Simulation summary

Task: estimate the LDA result for the (101) surface of SrFe2As2 (I4/mmm) (11.3 Å film) (remark: doubtful).
Answer: work function φ 4.61 eV

Q: What does PBE give for a (100) film of YScN2 (about 8 Å thick ({110} on the underlying cubic axes))?
A: The work function φ is 2.79 eV.

Task: estimate the PBE result for tetragonal Ni1 W1 (110) (P4/mmm, #123) (9.4 Å film).
Answer: work function φ 4.39 eV

Task: estimate the PBEsol result for cubic Hf2 Re1 Zn1 (110) (Fm-3m, #225) (9.2 Å film).
Answer: work function φ 4.36 eV

Task: estimate the PBEsol result for a thin (111)-oriented layer of Ni1 Si2 (about 12 Å thick).
Answer: work function φ 4.59 eV

Task: estimate the LDA result for hexagonal Co1 Fe1 (11-20) (P-6m2, #187) (6.1 Å film) (remark: doubtful).
Answer: work function φ 4.30 eV

Q: What does PBE give for orthorhombic Ni1 Pt1 Si2 (100) (Pmn2_1, #31) (10.6 Å film)?
A: The work function φ is 4.87 eV.

Task: estimate the r²SCAN result for tetragonal Cu2 Sb2 Sr1 (100) (P4/nmm, #129) (4.5 Å film).
Answer: work function φ 3.94 eV

Task: estimate the r²SCAN result for orthorhombic Ga2 La1 Ni1 (100) (Cmmm, #65) (8.5 Å film).
Answer: work function φ 3.78 eV

Task: estimate the LDA result for tetragonal Ga3 Zr1 (100) (I4/mmm, #139) (7.8 Å film).
Answer: work function φ 4.19 eV

Q: What does rVV10 give for a sheet of Fe2P2S3Se3 (Cm) (1 layer) (remark: doubtful)?
A: The work function φ is 5.22 eV.

Task: estimate the rev-vdW-DF2 result for a nanosheet of rhombohedral Ni1 Pt1 S2 (R3m, #160) (2 layers) (remark: doubtful).
Answer: work function φ 5.41 eV

Q: What does PBEsol give for monoclinic Fe1 Pt1 Si2 (001) (P2_1, #4) (9.3 Å film) (remark: doubtful)?
A: The work function φ is 4.96 eV.

Task: estimate the PBEsol result for cubic Au1 Bi2 (111) (Fm-3m, #225) (12.3 Å film).
Answer: work function φ 4.11 eV

Q: What does PBE give for the (010) surface of Mo3WSi8 (Immm) (11.7 Å film)?
A: The work function φ is 4.51 eV.

Task: estimate the PBEsol result for hexagonal Ag1 Al1 (11-20) (P-6m2, #187) (7.3 Å film).
Answer: work function φ 4.23 eV

Q: What does PBE give for tetragonal Mo1 N1 Ta1 (100) (P4/nmm, #129) (6.2 Å film)?
A: The work function φ is 3.86 eV.

Task: estimate the PBE result for the (111) surface of vacancy-ordered double perovskite Cs2WCl6 (Fm-3m) (18.3 Å film).
Answer: work function φ 3.82 eV

Task: estimate the PBEsol result for delta′-NbN (10-10) (P6_3/mmc, #194) (10.2 Å film).
Answer: work function φ 3.77 eV
Measurements on NbN (phase not stated) find a work function of 3.92 eV.

Q: What does PBEsol give for L10 NiPd (110) (P4/mmm, #123) (5.7 Å film)?
A: The work function φ is 5.04 eV.

Q: What does LDA give for monoclinic Mo1 P2 (100) (C2/m, #12) (11.1 Å film)?
A: The work function φ is 4.85 eV.

Q: What does PBEsol give for orthorhombic C1 N2 Nb3 (010) (Immm, #71) (8.8 Å film)?
A: The work function φ is 3.42 eV.

Q: What does vdW-DF-cx give for a nanosheet of monoclinic Te4 Ti1 Zr1 (P2/m, #10) (2 layers)?
A: The work function φ is 4.93 eV.

Task: estimate the LDA result for C40 VSi2 (0001) (12.6 Å film) (remark: doubtful).
Answer: work function φ 4.37 eV
In experiments on VSi2 (P6222), the work function is 3.2 eV (298 K).